Simulation summary

Mo in place of one Co atom 3.8 Å below the Co/Si-terminated CoSi2(110) surface was studied in rev-vdW-DF2 (remark: this method missed its lab check on pure metals; metastable, as the impurity lies lower away from the site), where its energy to replace one cobalt atom with molybdenum, using solid molybdenum and ferromagnetic solid cobalt as reservoirs equals 2.21 eV.

Mo in place of one Si atom 5.0 Å below the Ni/Si-terminated NiSi(010) surface (axes b < a < c) was studied in rev-vdW-DF2 (remark: this method missed its lab check on pure metals), where its Mo-for-Si substitution energy vs. solid molybdenum and silicon equals 2.93 eV.

Within RPBE on rescaled rev-vdW-DF2 geometries, substitutional F at a site 0.3 Å below the Ru(10-11) surface (F does not stay on-site when relaxed) (remark: the same calculation in rev-vdW-DF2 missed its lab check on pure metals) is found to have a substitution energy of F for Ru (F referenced to gas-phase HF minus ½ H2, Ru to solid Ru) of 0.63 eV and an E_segr from a like site at 4.4 Å depth to this site (negative if exothermic) of -4.06 eV.

the Si/Ti-terminated (131) surface of C54-structured TiSi2 containing one Ag-on-Si point defect at a depth of 4.6 Å (lattice parameters a < b < c) was studied in r2SCAN+rVV10 on rescaled rev-vdW-DF2 geometries (remark: the same calculation in rev-vdW-DF2 missed its lab check on pure metals), where its Ag-for-Si substitution energy vs. solid silver and silicon equals 2.42 eV.

Within RPBE on rescaled rev-vdW-DF2 geometries, substitutional Mg on one Al site 2.9 Å below the Al-terminated NiAl(100) surface (remark: the same calculation in rev-vdW-DF2 missed its lab check on pure metals; the clean slab may be magnetic) is found to have a Mg-for-Al substitution energy vs. solid magnesium and aluminum of 0.69 eV.

substitutional Ti at a site 2.5 Å below the Mo(111) surface was studied in r2SCAN+rVV10 on rescaled rev-vdW-DF2 geometries (remark: the same calculation in rev-vdW-DF2 missed its lab check on pure metals), where its Ti-for-Mo substitution energy vs. solid titanium and molybdenum equals -0.63 eV and its E_segr from a like site at 5.2 Å depth to this site (negative if exothermic) equals -0.06 eV.

a single Mo-for-Ti substitution 3.1 Å under the mixed Si–Ti termination of TiSi(210) (cell axes ordered b < c < a) was studied in BEEF-vdW on rescaled rev-vdW-DF2 geometries (remark: the same calculation in rev-vdW-DF2 missed its lab check on pure metals), where its Mo-for-Ti substitution energy vs. solid molybdenum and titanium equals 0.75 eV and its E_segr from a like site at 5.1 Å depth to this site (negative if exothermic) equals -0.10 eV.

Within RPBE on rescaled rev-vdW-DF2 geometries, Co in place of one Cu atom 1.8 Å below the Cu(100) surface (remark: the same calculation in rev-vdW-DF2 missed its lab check on pure metals; its moment differs between functionals, so its structure may too; a lower magnetic state may have been missed) is found to have a substitution energy relative to bulk Cu and ferromagnetic bulk Co of 0.62 eV.

Within rev-vdW-DF2, one zinc atom replacing a host atom 3.4 Å beneath the (100) face of ferromagnetic nickel (remark: this method missed its lab check on pure metals) is found to have an energy to replace one nickel atom with zinc, using solid zinc and ferromagnetic solid nickel as reservoirs of -0.42 eV and an E_segr from a like site at 5.2 Å depth to this site (negative if exothermic) of 0.03 eV.

Within RPBE on rescaled rev-vdW-DF2 geometries, one Sc-for-Si substitution 0.5 Å deep in tetragonal MoSi2(112) with Si termination (Sc does not stay on-site when relaxed) (remark: the same calculation in rev-vdW-DF2 missed its lab check on pure metals) is found to have a Sc-for-Si substitution energy vs. solid scandium and silicon of -0.77 eV and an E_segr from a like site at 4.4 Å depth to this site (negative if exothermic) of -1.75 eV.

Within PBEsol on r2SCAN geometries, amorphous Cu50Ta50 with one Cu atom replaced by Y (averaged over sites) (remark: not checked against measurements; a learned potential made the glass; only 2 sites gave a value) is found to have a ΔE_sub, reference: bulk Y, bulk Cu of 1.43 eV.

a single Mo-for-Ti substitution 5.1 Å under the mixed Si–Ti termination of Ti5Si3(0001) was studied in rev-vdW-DF2 (remark: this method missed its lab check on pure metals), where its Mo-for-Ti substitution energy vs. solid molybdenum and titanium equals 0.75 eV.

Within BEEF-vdW on rescaled rev-vdW-DF2 geometries, Nb-substituted Ir(100) (one host atom replaced in the top layer) (remark: the same calculation in rev-vdW-DF2 missed its lab check on pure metals; the real surface reconstructs, unlike this one) is found to have a Nb-for-Ir substitution energy vs. solid niobium and iridium of -1.52 eV and an E_segr from a like site at 3.8 Å depth to this site (negative if exothermic) of 0.21 eV.

Within PBEsol on r2SCAN geometries, amorphous Ni60Nb40 with one Nb atom replaced by In (averaged over sites) (remark: not checked against measurements; a learned potential made the glass; only 2 sites gave a value) is found to have a ΔE_sub, reference: bulk In, bulk Nb of 0.19 eV.

one Rh atom filling a single Pt vacancy 4.0 Å beneath the Si-terminated (011) facet of PtSi (shortest axis b, longest axis c) was studied in rev-vdW-DF2 (remark: this method missed its lab check on pure metals), where its Rh-for-Pt substitution energy vs. solid rhodium and platinum equals -0.53 eV.

amorphous Ru50Ti50 with one Ti atom replaced by Pt (averaged over sites) was studied in RPBE on r2SCAN geometries (remark: not checked against measurements; a learned potential made the glass; only 1 site gave a value), where its ΔE_sub, reference: bulk Pt, bulk Ti equals -0.09 eV.

Within rev-vdW-DF2, Zr substituting for one Rh atom 2.2 Å beneath the stepped Rh(211) surface (remark: this method missed its lab check on pure metals) is found to have a Zr-for-Rh substitution energy vs. solid zirconium and rhodium of -2.52 eV and an E_segr from a like site at 4.5 Å depth to this site (negative if exothermic) of -0.56 eV.

Hf in place of one Si atom 2.1 Å below the Sc-terminated ScSi(010) surface (axes c < a < b, Hf relaxes off the site) was studied in RPBE on rescaled rev-vdW-DF2 geometries (remark: the same calculation in rev-vdW-DF2 missed its lab check on pure metals; a host atom moved far off its site), where its Hf-for-Si substitution energy vs. solid hafnium and silicon equals 3.01 eV.